According to DFT-r2SCAN, the (001) face of Ca$_2$Si$_3$Zn (Fmmm, orthorhombic) (terminated by a half layer of Ca, with ZnSi beneath) has a surface formation energy of 1.11 J m-2.

At the DFT-HSE06 level, Ca3Cu2Sn2P4 (P-3m1) shows a calculated monolayer energy gap of 0.55 eV.

At the r2SCAN with HSE06 band edges level, Ca11Al14O32 (C2) (remark: only lower bounds) shows a p-type doping limit above the VBM of 2.48 eV and a depth of the n-type pinning level below E$_C$ of -0.97 eV.

At the DFT-r2SCAN level, the (001) face of N$_2$ScTi (P4/mmm, tetragonal) (ScN-terminated, with TiN beneath) shows an electron work function of 1.97 eV.

According to r2SCAN with HSE06 band edges, substitutional N on the O site (N$_{O}$) in O$_8$SrTe$_3$ (P4$_2$/m, tetragonal) (site 4j at 0.32 0.95 0) (remark: further charges may be stable) has a zero-phonon line for electron capture in charge state 0 of 2.34 eV, a lattice reorganization energy λ (e⁻ capture, initial q = 0) of 1.20 eV, a mean phonon energy of the q → q − 1 electron-capture transition with q = 0 of 47 meV, a lower-bound Huang-Rhys factor for capture of an electron by the defect with charge 0 of 25.5, a classical barrier for nonradiative electron capture in the 0 charge state of 0.27 eV and a PL band maximum ħω_max for radiative capture of a CBM electron in charge state 0 of 1.14 eV.

According to CCSD(T) embedded in RPA+, migration of the F vacancy in rhombohedral yttrium oxyfluoride (q=+1) (remark: not checked against measurements) has a migration barrier for a nearest-neighbor hop of 2.58 Å of 0.14 eV.

At the DFT-HSE06 level, substitutional F on the S site (F$_{S}$) in CdGaSSb (R3m, rhombohedral) shows a (+1/-1) level relative to the valence band maximum of 0.75 eV and a (+1/-1) level's depth below the conduction band minimum of 0.16 eV.

At the DFT-HSE06 level, substitutional N on the O site paired with substitutional Y on the Hf site (N$_{O}$–Y$_{Hf}$) in hafnium silicate (I4$_1$/amd, tetragonal) (remark: the host may rearrange around N_O–Y_Hf(+1)) shows a metastable (+2/+1) level relative to the valence band maximum of 0.89 eV and a metastable (+2/+1) level's depth below the conduction band minimum of 6.35 eV.